Compound, Symmetry, System, Theory, Remark, Result
the aqueous cleavage of the Ge-Si bond of Ge(SiH3)3-SiH3 (a cluster model of SiGe) by water (helped by H3PO4), -, "3 further explicit waters, etchant at 1 mol/L, direct path with no adduct", ωB97M-V/SMD//B3LYP-D4, this method missed its lab check; the change with temperature is unreliable; ωB97M-V's barriers for Ge and SiGe are far above those from measured etch rates, "Gibbs energy barrier at 80 °C (largest rise from the reactants or any minimum reached first) 208.7 kJ/mol; log10 of the Eyring rate per bond in s⁻¹ (80 °C, 1 mol/L of etchant) -18.0; Gibbs energy barrier at 160 °C (largest rise from the reactants or any minimum reached first) 222.1 kJ/mol; log10 of the Eyring rate per bond in s⁻¹ (160 °C, 1 mol/L of etchant) -13.8"
Si, -, "substitutional carbon complexed with substitutional sulfur (C_Si–S_Si), in its lowest form at each charge", HSE06, -, "relaxation volume (charge +1, Fermi level at the valence band top) -16.6 Å³; relaxation volume (charge +1, Fermi level at the conduction band bottom) -19.4 Å³; slope of the formation energy with tensile biaxial strain in the (001) plane (charge +1, Fermi level at the valence band top) 128 meV/%; slope of the formation energy with tensile strain under uniaxial stress along [110] (charge +1, Fermi level at the valence band top, minimum over orientations) -12 meV/%; slope of the formation energy with tensile strain under uniaxial stress along [110] (charge +1, Fermi level at the valence band top, maximum over orientations) 131 meV/%"
Hf0.5Zr0.5O2 (polar orthorhombic Pca2₁) doped with Er on 6.25% of the cation sublattice and charge-balanced by vacancies on 1.56% of O sites, -, "(001) film at 0% biaxial strain, one quasi-random Hf15Zr15Er2O63 cell, uniform polarization reversal with the polar and spacer layers swapping roles", LDA, the same calculation in r2SCAN+rVV10 missed its lab check; real films switch at far lower fields, intrinsic coercive field from the path's steepest slope (forward) 9.9 MV/cm; intrinsic coercive field from the path's steepest slope (backward) 7.9 MV/cm
non-crystalline In–Ga–Zn oxide with [In]:[Ga]:[Zn] = 1:4:1, -, "O atom (bonded to 2 Ga and 2 Zn; 2.64 Å from the defect) at an O vacancy holding one H (charge +1; as H on metal; the missing O was bonded to 1 In, 1 Ga and 2 Zn; nearest metals Zn at 1.9 Å, Zn at 1.9 Å, In at 2.2 Å, Ga at 2.5 Å and Ga at 3.6 Å)", HSE06 on r²SCAN geometries, such values missed their lab check; a learned potential made the glass, quadrupole coupling C_Q of ¹⁷O 4.56 MHz
clean rutile GeO2(110) surface, -, "reaction Ge* + Hhfac(g) → Ge(hfac)* + H* (on O) at a top Ge atom (originally bonded to 5 O), 1.43 nm² cell", rev-vdW-DF2//r²SCAN+rVV10, not checked against measurements; sensitive to the slab's thickness, reaction energy of the ligand's uptake -1.90 eV
N vacancy close to the Al0.25Ga0.75N(0001)/Al2O3 interface, -, "4.0 Å into the Al0.25Ga0.75N from interface 1, the Ga face, (0001), of Al0.25Ga0.75N against Al2O3, total charge +1, reaction: the N vacancy + H2 → 2 H on its cations", HSE06, one path at one site in one model; the H2 is bound to the site; not checked against measurements, reverse barrier 1.82 eV
gaseous Sn(acac)2, -, name: bis(acetylacetonato)tin, binary-encounter-Bethe (BEB) theory on Hartree-Fock orbitals with an ωB97M-V threshold, not checked against measurements, total electron-impact ionization cross section at 10 eV 0.812 Å²; total electron-impact ionization cross section at 12 eV 2.02 Å²
"Ga dangling bond (backed by three N) after O addition, near the interface of SiO2 on the polar faces of GaN", -, "0.7 Å into the GaN from interface 1, the Ga face, (0001), of GaN against SiO2", HISS, "one site in one model; the site was built around H, so may be tight; a lower structure may be missing; the passivant also bonds to other atoms; not checked against measurements", "passivation reaction energy (negative if exothermic) exchanging atoms with O2 molecules (Fermi level at mid-gap of GaN) -0.47 eV; passivation reaction energy (negative if exothermic) from H2O, releasing H2 (Fermi level at mid-gap of GaN) 2.29 eV"
F-terminated monoclinic HfO2(001) (7.6 bridging F/nm²), -, "surface O atom (bonded to 2 Hf, and to O of the adsorbate; level with the adsorbate-free surface's top heavy atom) beside adsorbed atomic O, coverage 0.95 per nm²", r²SCAN on r²SCAN+rVV10 geometries, "one of several forms of this termination; the surface is metastable, as it has a lower form", Bader charge of O (ground state) -0.63 e
gaseous Fe(CO)4(PF3), -, name: tetracarbonyl(trifluorophosphine)iron, ωB97X-D3(BJ), -, largest C-Fe-P angle 120 degrees
SnF4(001) facet, -, "reaction SnH* + F* + H2(g) → SnH2* + HF(g) at a top Sn atom (originally bonded to 6 F), 1.65 nm² cell", HSE06-D3(BJ)//r²SCAN+rVV10, not checked against measurements; a state may be metastable, reaction energy of the ligand's uptake 0.20 eV
polar orthorhombic (Pca21) HfO2 with Y on 6.25% of the cation sites and Mo on 3.12% of the cation sites, -, "stress-free, one quasi-random Hf29Y2MoO64 cell, single domain, axis 1 the long one and 3 along the polarization as counted from fluorite", r2SCAN, not checked against measurements, "piezoelectric constant d33 -1.7 pm/V; piezoelectric constant d31 -5.5 pm/V; piezoelectric constant d32 -2.0 pm/V; piezoelectric constant d15 -3.9 pm/V; piezoelectric constant d24 7.2 pm/V; piezoelectric constant d33,f of a clamped film (along c) -3.69 pm/V"
anion-substituted WZ Zn0.67Mg0.33O ([S] = 8.33% of anions), -, "stress-free, one quasi-random Zn32Mg16O44S4 cell, single domain", LDA, the same calculation in r2SCAN+rVV10 missed its lab check, "piezoelectric constant d33 13.8 pm/V; piezoelectric constant d31 -6.5 pm/V; piezoelectric constant d15 -11.8 pm/V; piezoelectric constant d33,f of a clamped film (along c) 6.95 pm/V"
reaction Ti(N(CH3)2)2Cl2* → Ti(N(CH3)2)Cl2* + N(CH3)2* on Si-terminated C54-TiSi2(111) precovered with 13.9 H per nm², -, 1.36 nm² cell, rev-vdW-DF2, "the surface itself rearranges; the layer rearranges into a higher form than its reference, and a lower one may exist; may include a further rebuilding of the surface; getting through the layer probably has a higher barrier", Ti-N distance in the transition state (breaking bond) 3.10 Å; magnitude of the transition state's imaginary frequency (rigid slab) 73 cm-1; net Bader charge on the adsorbate in the transition state -1.07 e; zero-point correction to the forward barrier 0.08 eV
crystalline Si3Ge (P-4m2) with 3.8×10²⁰ cm⁻³ of Te impurities at 3.12% Ge-site occupancy, -, "ordered alloy, periodic array of neutral dopants, at the undoped r2SCAN lattice, no spin-orbit coupling", HSE06 on r²SCAN geometries, this method missed its lab check, optical effective mass (undoped host with as many electrons in rigid bands) 0.433 m_e; unscreened plasma energy (undoped host with as many electrons in rigid bands) 1.55 eV
(101) face of alpha-cristobalite SiO2 carrying 4.9 hydroxyls per square nanometre as single silanols, -, "C atom (in C4H12NOSi; bonded to 3 H and C; one of 3 alike) of the adsorbed product of the step O-SiH2(NHtBu)* + OH → O-SiH(NHtBu)(OH)* + H (earlier: SiH2(NHtBu)2 binds at O-H and loses NHtBu as tBuNH2), coverage 0.61 per nm²", r²SCAN on r²SCAN+rVV10 geometries, the product may have lower forms, "Bader charge of C (ground state) -0.03 e; Bader charge of C (with the core hole, counting its charge) -1.08 e; adsorbate's gain of Bader electrons with the core hole (which overstates the charge transfer) 0.07; range of the initial-state C 1s shifts over the like atoms (highest less lowest) 0.16 eV"
Ga dangling bond (backed by two As and one O) with Si in place of the Ga near the interface of Al2O3 on cation-terminated In0.5Ga0.5As(001), -, "0.3 Å into the In0.5Ga0.5As from interface 2, the lower cation-terminated (001) face of In0.5Ga0.5As against Al2O3", HSE06, one site in one model; this method missed its lab check, isotropic In-115 hyperfine coupling of the atom with the most spin (charge state -1) 6634.5 MHz
"Sc-substituted R3m InGaZnO4 (Zn-site fraction 6.25%, dopant density 7.7×10²⁰ cm⁻³)", -, "crystal with Ga and Zn in separate layers, periodic array of neutral dopants, at the undoped r2SCAN lattice, no spin-orbit coupling", LAK on r²SCAN geometries, the same calculation in HSE06 missed its lab check, theoretical change in the band gap on doping (between the host-like band edges) 0.084 eV
alpha-GeSe, Pnma, potassium incorporated on the germanium sublattice (K_Ge), r²SCAN+rVV10, this charge state isn't settled, "distance from the K atom to its nearest neighbour, Se (charge -1) 3.09 Å; displacement of the K atom from the lattice site (charge -1) 0.63 Å"
lone Pt adatom on stepped Au(111) at the B step (triangular microfacet), -, -, transition-state theory on PBEsol with r²SCAN+rVV10's prefactor, "the same calculation in r2SCAN+rVV10 missed its lab check on barriers; the adatom is metastable, as it's lower once it enters or rearranges the surface; only a scale, as the barrier is under 3 kT", rate per path of hopping on the terrace (250 °C) 9.1e+10 s⁻¹; rate per path of hopping on the terrace (400 °C) 1.7e+11 s⁻¹
Zr, P63/mmc, Zn on Zr's site, RPBE on r²SCAN geometries, not checked against measurements, solution energy (against bulk Zn) -0.16 eV
SiHCl2 on the Si-terminated IrSi(011) surface (axes b < a < c) with a precoverage of 5.1 F per nm², -, 1.57 nm² cell, r²SCAN+rVV10//rev-vdW-DF2, the same calculation in rev-vdW-DF2 missed its lab check on clean surfaces, "formation energy (against HCl(g), SiH4(g) and H2(g)) -3.25 eV"
Ge(110) with a monolayer of H (one on each outermost Ge atom), -, "etch step (*Ge)(*GeH)GeCl2 → the surface without it + GeCl2(g) (GeCl2 leaving; once the site has reacted with 1 HCl), 1.36 nm² cell", r²SCAN+rVV10, this method missed its lab check on barriers, activation barrier 1.15 eV; reverse barrier (from the adsorbed products) 0.75 eV
0.25 ML O(fcc)/Ir(111)-(2×2), -, "surface Ir atom (bonded to 9 Ir, and to Co of the adsorbate; 1.2 Å below the adsorbate-free surface's top heavy atom) beside intact adsorbed CoCp(CO)2, coverage 0.98 per nm²", PBEsol ΔSCF on r²SCAN+rVV10 geometries, "its lab check passed, but had no case like this; at best metastable, as a reacted form is lower; a bond of the surface opens", "core-level Ir 4f7/2 binding energy (from the Fermi level, calibrated to one measured line) 60.32 eV; core-level Ir 4f7/2 binding-energy shift (relative to the substrate's own line) -0.49 eV"